Computed values

one gallium atom on a suspended hexagonal BN single layer with one boron monovacancy by r²SCAN+rVV10 (remark: this method missed its lab check) → binding energy (at its deepest site, against the free atom, positive if bound) 8.75 eV, energy relative to the free atom (at the transition state for passing through) -8.30 eV, energy relative to bulk Ga (at its deepest site) -5.71 eV, energy relative to bulk Ga (at the transition state for passing through) -5.27 eV, energy relative to an adatom on the pristine sheet (at its deepest site) -8.42 eV, energy relative to an adatom on the pristine sheet (at the transition state for passing through) -7.98 eV